First-principles data

GaAl3P4 (space group P-43m), Ta on Ga's site, an ordered alloy by DD-RSH-CAM -> ZPL energy for hole capture by the 0 charge state 1.29 eV, Franck–Condon shift for hole capture at charge 0 0.15 eV, average phonon energy for hole capture in charge state 0 47 meV, Huang–Rhys factor S (lower bound, hole capture, q = 0) 3.1, classical barrier ΔE_b for non-radiative hole capture in the 0 charge state 2.23 eV, emission peak energy for radiative hole capture in charge state 0 1.14 eV
monoclinic As2Se3, iodine substitutional on selenium, on the 4e site with 2 As neighbours at a mean 2.43 Å by DFT-HSE06 (remark: a charge may not be stable; this method missed its lab check on levels) -> ZPL energy for hole capture by the 0 charge state 1.16 eV, Franck–Condon shift for hole capture at charge 0 0.46 eV, average phonon energy for hole capture in charge state 0 11 meV, Huang–Rhys factor S (lower bound, hole capture, q = 0) 40.8, classical barrier ΔE_b for non-radiative hole capture in the 0 charge state 0.27 eV, emission peak energy for radiative hole capture in charge state 0 0.71 eV